DFT results

formula, space group, case, measured, theory, remark, result
Nb3VS10, Pm, -, -, mTASK, -, computed minimum vertical band gap 0.738 eV
TaVN2, P-6, -, -, MS0, -, E_form -1.10 eV per atom
H2AsPZrO6, P3m1, -, -, r²SCAN+D3(BJ), -, direction-averaged hole mass mh (harmonic mean) 1.902 m₀; maximum zone-centre vibrational frequency of the computational cell 2511 1/cm
VMnGa2, F-43m, constrained to the VMnAl2 lattice, -, PBEsol, -, lowest zone-center optical phonon frequency (negative if imaginary) 143.2 1/cm
Ir5Ni, P4/mmm, biaxially strained by +1% in the (110) plane, -, BEEF-vdW, -, DOS near EF (about ±0.2 eV) 1.182 states/eV per atom; energy relative to the unstrained structure 4.275 meV/atom; half-trace of the in-plane stress tensor (compression negative) 4.867 GPa
NbRh3Al2, P4/mmm, -, -, PBEsol, -, K0 225 GPa
Ti2MoC2Si, P3m1, -, -, HSE06, -, E_form -0.66 eV per atom
L12 Mn3Ge, Pm-3m, -, "Mn3Ge (D0_22, I4/mmm): saturation moment per atom = 0.23 μB (298 K, composition Mn3.4Ge)", LDA, -, net spin moment 1.18 Bohr magnetons per atom
Hf2Zr2C, P-3m1, -, -, rMS-RPBEl, -, DOS near EF (about ±0.2 eV) 0.669 states/eV per atom
InAlAsBi, P-4m2, -, -, SCAN, doubtful: it includes the strain energy of another functional's geometry, E_form -0.18 eV per atom
CaMgTe2, R-3m, -, -, PBEsol+D3(BJ), -, direction-averaged hole mass mh (harmonic mean) 0.320 m₀
Sr3CaCu2, P4/mmm, -, -, PBEsol, -, volume per atom 31.6 A^3/atom
Ta2NbWMo2, Cmmm, -, -, HSE06, -, E_form -0.15 eV per atom
Ba5SeS3Te, Cm, -, -, r2SCAN, doubtful, electron effective mass m* 0.43 m₀
LaRuBN, P4/nmm, -, -, r2SCAN, -, volume per atom 14.0 A^3/atom
BaSr2CaSe4, Cmmm, -, -, PBEsol, -, maximum zone-centre vibrational frequency of the computational cell 196.7 1/cm; alloy formation enthalpy from the Cmmm parent compounds Ba3CaSe4 and Sr3CaSe4 -3.214 meV/atom; direction-averaged hole mass mh (harmonic mean) 0.408 m₀; Hill-averaged shear modulus GH 27.89 GPa; E_VRH 69.44 GPa; ν_VRH 0.245